DFT results

formula & system & theory & remark & result \\
\hline
O* adlayer on a tetragonal MoSi2(110) slab (Mo/Si termination) & simulation cell of 1.25 nm² in the surface plane & harmonic free energies on RPBE//rev-vdW-DF2 & not checked against measurements; rough, and ignores reactions; a lower bound, as no denser layer was counted & equilibrium adsorbate coverage at 200 °C, p(O2) = 10 Pa 16.8 per nm²; equilibrium adsorbate coverage at 300 °C, p(O2) = 10 Pa 16.8 per nm²; equilibrium adsorbate coverage at 400 °C, p(O2) = 10 Pa 16.8 per nm² \\
an adlayer of atomic I on Pt(111) & 1.29 nm² cell & harmonic free energies on optB88-vdW//rev-vdW-DF2 & rough, and ignores reactions & equilibrium adsorbate coverage at 300 °C, p(I2) = 10 Pa 6.2 per nm²; equilibrium adsorbate coverage at 400 °C, p(I2) = 10 Pa 5.4 per nm² \\
an adlayer of PF3 on Co/Si-terminated CoSi2(110) & 1.21 nm² cell & harmonic free energies on optB88-vdW//rev-vdW-DF2 & not checked against measurements; rough, and ignores reactions & equilibrium adsorbate coverage at 200 °C, p(PF3) = 10 Pa 3.3 per nm²; equilibrium adsorbate coverage at 300 °C, p(PF3) = 10 Pa 0.0 per nm²; equilibrium adsorbate coverage at 400 °C, p(PF3) = 10 Pa 0.0 per nm² \\
adsorbed layer of atomic oxygen on TiSi2(131) (C54 phase, Si/Ti-terminated, cell axes a < b < c) & simulation cell of 1.11 nm² in the surface plane & harmonic free energies on rev-vdW-DF2 & not checked against measurements; rough, and ignores reactions; a lower bound, as no denser layer was counted & equilibrium adsorbate coverage at 200 °C, p(O2) = 10 Pa 16.3 per nm²; equilibrium adsorbate coverage at 300 °C, p(O2) = 10 Pa 16.3 per nm²; equilibrium adsorbate coverage at 400 °C, p(O2) = 10 Pa 16.3 per nm² \\